With SOGGA, we obtain for substitutional Pb on the Ga site in GaPTa4 in P4/mcc, #124 (1/4 substitution) (remark: doubtful: it includes the strain energy of another functional's geometry) a substitution energy of 3.13 eV.
Calculations on Mg substituting for Zn (site 1 of 2) in Ag6Zn6Sn in C2/m (1 in 12) with vdW-DF3-opt1 (remark: doubtful: it includes the strain energy of another functional's geometry) yield a substitution energy of -0.17 eV.
With SevenNet-0+D3(BJ) (machine-learned potential), we obtain for substitutional Sb on the Sn site (site 1 of 2) in HfSe8Sn2Zr in P3m1, #156 (1/6 substitution) a substitution energy of 0.61 eV.
With DFT-PBEsol, we obtain for a substitutional Ca dopant in cobalt in Fm-3m, #225 (1/27 substitution) a substitution energy of 2.62 eV.
With r2SCAN+rVV10, we obtain for Cd substituting for Sc (4-fold site) in CaMgSc4O8 in R3m (1 in 16) a substitution energy of 7.92 eV.
With SevenNet-0 (machine-learned potential), we obtain for substitutional La on the U site in Ir2U in Fd-3m, #227 (1/8 substitution) a substitution energy of -0.14 eV.
With DFT-HSE06, we obtain for substitutional Be on the Cd site in chalcopyrite cadmium germanium arsenide in I-42d, #122 (1/8 substitution) (remark: doubtful: it includes the strain energy of another functional's geometry) a substitution energy of 0.28 eV.
Calculations on substitutional Fe on the Rh site in CuGeRh2 in Fm-3m, #225 (1/16 substitution) with PET-OMat-S (machine-learned potential) yield a substitution energy of 1.05 eV.
With DFT-r2SCAN, we obtain for substitutional F on the O site in IrLaO6Sb in P312, #149 (1/18 substitution) (remark: doubtful: the reference from which the result counts may be unsound) a substitution energy of -1.04 eV.
With MACE-MPA-0 (machine-learned potential), we obtain for Au substituting for Zn in CuZnRhO4 in Imma (1 in 4) a substitution energy of 3.54 eV.
With DFT-PBEsol, we obtain for substitutional Nb on the Ge site (6-fold site) in post-titanite CaGe2O5 (1/8 substitution) a substitution energy of -1.72 eV.
With DFT-HSE06, we obtain for substitutional Mn on the Ge site in alpha-germanium selenide in Pnma, #62 (1/16 substitution) (remark: doubtful: it includes the strain energy of another functional's geometry) a substitution energy of -0.92 eV.